First-principles data

We ran r2SCAN on Mg on the In site (MgIn) in TiIrRhIn (I-4m2, tetragonal) (sublattice concentration 1/8) and found that its a-axis length is 4.232 angstrom, its c is 6.911 angstrom, its mean dopant-site bond length (CN = 12) is 2.785 angstrom and its atomic volume change ΔΩ/Ω_0 is -0.673 %.
When Y2Pd6P3 (P31m, trigonal) is calculated with HSE06, the density of states N(E) averaged over approximately E_F ± 0.4 eV is 0.364 states/eV per atom.
When ordered PuAs0.5P0.5 (P4/mmm, tetragonal) is calculated with BEEF-vdW, the V/N is 24.6 Å³/atom.
When KC2N2I (C2/m, monoclinic) is calculated with PBEsol, the Hill shear modulus is 3.98 GPa, the polycrystalline Young's modulus (Hill) is 10.69 GPa, the Poisson's ratio (Hill) is 0.343, the aggregate compressional wave velocity V_P is 2.623 km s⁻¹, the aggregate shear-wave velocity V_S is 1.282 km s⁻¹ and the Debye temperature from elastic wave velocities is 146.8 K.
We ran PBEsol on WPt12Cu3 (P4/mmm) and found that its E_form is -0.16 eV per atom.
We ran PBEsol on a thin (111)-oriented layer of Mn3Sb (~9 Å thick) and found that its magnetic moment is 1.65 μ_B/atom.
When neutral interstitial Pd (Pd_i) in BaPdBiSb (P21/m, monoclinic) (supercell size: 32 atoms) is calculated with PBEsol, the displacement d_max of the most displaced host atom is 0.365 angstrom.
We ran HSEsol+SOC on the (100) face of CsTiSeS2 (P-1, triclinic) (10.8-Å-thick slab) and found that its electron affinity is 3.61 eV.
When Al on the Ge site (AlGe) (site 9 of 9) in ordered Sn0.4375Ge0.5625 (P1, triclinic) (sublattice concentration 1/18) is calculated with optPBE-vdW, the theoretical occupied-unoccupied gap is 0.000 eV.
We ran PBEsol on W4Pt5Cu (P4/mmm, tetragonal) (remark: without LO-TO splitting) and found that its highest optical phonon frequency at Γ is 222 cm-1.
When the (010) face of Ti2NbAl3 (Cmmm, orthorhombic) (11.9-Å-thick slab) is calculated with HSE06 (remark: doubtful: it includes the strain energy of another functional's geometry), the surface formation energy is 1.79 J/m².
We ran vdW-DF on the (110) face of Au3InSb2 (I4/mmm, tetragonal) (11.2-Å-thick slab) and found that its density of states N(E) averaged over approximately E_F ± 0.2 eV is 0.479 states/eV per atom.